Computed values

Q: What does PBEsol give for Pb3SnSTe3 (P4/mmm)?
A: The formation energy is -0.4 eV atom⁻¹.